First-principles data

quartz (SiO2) (P3221), complex formed by As on the Si site and an O monovacancy, spin-polarized, total moment 1 μB at charge state 0 and 0 μB at charge state -1 / r2SCAN (remark: such barriers missed their lab check, and real ones can be far lower) / classical capture barrier from the configuration-coordinate curves (electron capture at charge 0): 0.05 eV / Marcus capture barrier (electron capture at charge 0): 0.04 eV / Marcus capture barrier (hole capture at charge -1): 1.48 eV
monoclinic HfO2, Ba on the Hf site, spin-polarized, total moment 0 μB at charge state 0 and 1 μB at charge state -1 / HSE06 (remark: one charge is never the lowest (negative U); the host also self-traps holes; such barriers missed their lab check, and real ones can be far lower) / classical capture barrier from the configuration-coordinate curves (hole capture at charge -1): 0.12 eV
β-Si3N4, Bi on the Si site, spin-polarized, total moment 0 μB at charge state +1 and 1 μB at charge state 0 / r2SCAN (remark: one charge is never the lowest (negative U); such barriers missed their lab check, and real ones can be far lower) / classical capture barrier from the configuration-coordinate curves (electron capture at charge +1): 2.31 eV / Marcus capture barrier (electron capture at charge +1): 2.38 eV / classical capture barrier from the configuration-coordinate curves (hole capture at charge 0): 0.18 eV / Marcus capture barrier (hole capture at charge 0): 0.13 eV
wurtzite GaN (P63mc), Ag interstitial defect, spin-polarized, total moment 1 μB at charge state +2 and 0 μB at charge state +1 / DD-r2SCAN (remark: such barriers missed their lab check, and real ones can be far lower) / classical capture barrier from the configuration-coordinate curves (hole capture at charge +1): 0.00 eV / Marcus capture barrier (hole capture at charge +1): 0.00 eV
diamond cubic Si (Fd-3m), complex formed by a substitutional Sn atom and a H interstitial defect, total spin moment of 0 μB in the +1 charge state and 1 μB in the 0 charge state, with a metastable structure in the +1 charge state / r2SCAN (remark: one charge is never the lowest (negative U); one charge would lose its carrier to a band; such barriers missed their lab check, and real ones can be far lower) / classical capture barrier from the configuration-coordinate curves (hole capture at charge 0): 0.08 eV / Marcus capture barrier (hole capture at charge 0): 0.08 eV
4H-SiC, complex formed by Cl on the C site and a C monovacancy, kk configuration on C sites, total magnetic moment 0 μ_B for q = +3 and 1 μ_B for q = +2, metastable configuration for q = +3 / r2SCAN (remark: from an extrapolated curve; such barriers missed their lab check, and real ones can be far lower) / classical capture barrier from the configuration-coordinate curves (electron capture at charge +3): 0.93 eV